NaLiI6O16 [P-4] was studied in GGA-PBE (remark: doubtful), where its harmonic mean of the directional hole effective masses equals 3.511 m_e.

Within GGA-PBEsol, Pb2AlGa3O8 [P1] (remark: doubtful) is found to have a harmonic mean of the directional hole effective masses of 1.465 m_e.

Within GGA-PBE, Sc4O3SeS2 [C2] is found to have a harmonic mean of the directional hole effective masses of 0.691 m_e, a modulus of rigidity (Hill average) of 42.73 GPa, a Hill Young's modulus EH of 113.4 GPa, a highest Γ-point phonon frequency of the simulation cell of 433.4 cm⁻¹, an E_mix (ref. Sc4O3S3 and Sc4O3Se3, both R32) of 1.939 meV atom⁻¹ and a ν (Hill average) of 0.327.

Within GGA-PBEsol, MgCd3Zn4O8 [P3m1] is found to have a harmonic mean of the directional hole effective masses of 0.308 m_e and an E_mix (ref. CdZnO2 and MgZnO2, both P3m1) of -0.759 meV atom⁻¹.

Within mBJ, GeSiO4 [P21] (remark: doubtful) is found to have a harmonic mean of the directional hole effective masses of 3.617 m_e.

BeCdSn2P4 [I-4] was studied in r2SCAN+D3(BJ), where its harmonic mean of the directional hole effective masses equals 0.214 m_e, its modulus of rigidity (Hill average) equals 41.61 GPa, its Hill Young's modulus EH equals 105.2 GPa, its highest Γ-point phonon frequency of the simulation cell equals 533.7 cm⁻¹, its E_mix (ref. CdSnP2 and BeSnP2, both I-42d) equals 24.90 meV atom⁻¹ and its ν (Hill average) equals 0.264.

ordered Sc0.5In0.5N [P2/m] was studied in r²SCAN (remark: doubtful), where its harmonic mean of the directional hole effective masses equals 0.617 m_e.

Sr2HfSnO6 [I4/m] was studied in GGA-PBEsol (remark: doubtful), where its harmonic mean of the directional hole effective masses equals 2.012 m_e.

ScIn2GaO6 [R3] was studied in WC (remark: doubtful), where its harmonic mean of the directional hole effective masses equals 1.691 m_e.

Sn2GeN4 [P21/m] was studied in r²SCAN (remark: doubtful), where its harmonic mean of the directional hole effective masses equals 5.182 m_e.

MgCdCaO3 [C2/m] was studied in PBEsol+D3(BJ) (remark: doubtful), where its harmonic mean of the directional hole effective masses equals 2.937 m_e.

Sc2In4O9 [Cm] was studied in GGA-PBE, where its harmonic mean of the directional hole effective masses equals 1.259 m_e.